| formula | system | theory | result |
|---|---|---|---|
| H-terminated Si(001)-(2×1) under +1.5% biaxial strain | reaction H* + H* → H2(g) (recombinative desorption) at neighbouring atoms of two dimers in one row (Si-H and Si-H), in-plane supercell area 2.44 nm² | r2SCAN+rVV10 | ΔE_ZPE of activation -0.10 eV; zero-point energy correction to the reaction energy to the separated products -0.16 eV |
| α-cristobalite SiO2(101) with 4.9 single silanols per nm² | reaction O-H* + Mo(NtBu)2(NMe2)2 → O-Mo(NtBu)(NHtBu)(NMe2)2* (addition across a double bond), 1.63 nm² cell | r2SCAN+rVV10 | ZPE contribution to the surface reaction barrier Ea, referenced to the adsorbed reactant -0.12 eV; ZPE correction to the apparent activation barrier, measured from the separated reactants -0.12 eV; change in the pre-reaction adsorption energy on including ZPE 0.00 eV; zero-point energy correction to the reaction energy from the separated reactants to the product 0.04 eV |
| otherwise H-terminated Ge(110) | reaction Si2H6(g) → Si2H5* + H* (dissociative adsorption) at two bonded surface atoms (bare Ge and bare Ge), in-plane supercell area 1.36 nm² | r2SCAN+rVV10 | ZPE contribution to the surface reaction barrier Ea, referenced to the adsorbed reactant -0.03 eV; ZPE correction to the apparent activation barrier, measured from the separated reactants -0.01 eV; change in the pre-reaction adsorption energy on including ZPE 0.02 eV; zero-point energy correction to the reaction energy from the separated reactants to the product 0.05 eV |
| chlorine-covered silicon (001) 2×1 surface | reaction AsH3(g) + Cl* → AsH2* + HCl(g) (exchange with a surface group; the two bonds swap partners) at a surface Ge atom next to Ge, in-plane supercell area 2.36 nm² | r2SCAN+rVV10 | ZPE contribution to the surface reaction barrier Ea, referenced to the adsorbed reactant -0.02 eV; ZPE correction to the apparent activation barrier, measured from the separated reactants -0.01 eV; change in the pre-reaction adsorption energy on including ZPE 0.01 eV; ΔE_ZPE of the overall reaction, from separated reactants to separated products 0.00 eV |